Calculated properties

[DFT-r2SCAN] marcasite iron ditelluride [Pnnm, no. 58]: shear modulus (Hill average) = 80.11 GPa, Young's modulus (Hill average) = 188.7 GPa, Poisson's ratio (Hill average) = 0.178, longitudinal speed of sound in a polycrystal = 5.014 km/s, transverse speed of sound in a polycrystal = 3.140 km/s
[DFT-PBEsol] PdPt3SiGe3 [Pm, no. 6], -0.8% biaxial strain in the (010) plane: longest distance from Pd to its first shell of neighbours = 2.991 Å, strain normal to the (010) plane = 1.023 %
[rev-vdW-DF2] ordered Sn0.25Ge0.75Se [Pm, no. 6], +3% biaxial strain in the (001) plane: theoretical band gap = 0.8 eV
[DFT-PBE] MnFe [P4/mmm, no. 123], -4.5% biaxial strain in the (100) plane, other dimensions held (remark: doubtful): density of states within about 0.2 eV of the Fermi level = 1.399 states/eV per atom, mean Fermi velocity = 3.389 10⁵ m/s, energy relative to the unstrained cell = 106.1 meV/atom, mean in-plane stress, positive in tension = -40.31 GPa
[SevenNet-0+D3(BJ) (machine-learned potential)] ordered Ba0.5Sr0.5TiO3 [P4/mmm, no. 123]: volume = 12 Å³ per atom
[DFT-PBE] ordered In0.25Al0.75P0.5As0.5 [Pmm2, no. 25]: static dielectric constant = 12
[r2SCAN+rVV10] Mo6CoAg [Pm-3, no. 200]: density of states within about 0.2 eV of the Fermi level = 0.804 states/eV per atom, spin polarisation near the Fermi level = -14.50 %, largest spin moment on one atom = 1.775 μB
[PET-OMat-S+D3(BJ) (machine-learned potential)] wurtzite gallium(III) nitride [P63mc, no. 186], -0.5% uniaxial strain along [11-20]: energy relative to the unstrained cell = 0.258 meV/atom, uniaxial stress, positive in tension = -1.473 GPa
[TPSS] Au2Bi5 [I4/mmm, no. 139], at 8 GPa: density of states within about 0.2 eV of the Fermi level = 0.505 states/eV per atom
[DFT-PBEsol] Cs2NiO2 [I4/mmm, no. 139], -0.8% biaxial strain in the (001) plane: strain normal to the (001) plane = 0.555 %
[MACE-MPA-0 (machine-learned potential)] Ca2ScNbO6 [Pmm2, no. 25] (remark: without LO-TO splitting): highest zone-center phonon = 764 cm⁻¹
[DFT-PBE] YGa3N4 [Pm, no. 6]: lowest optical phonon at the zone centre (negative if imaginary) = 107.6 cm⁻¹, mean electronic relative permittivity = 6.783, long-wavelength refractive index (mean over directions) = 2.604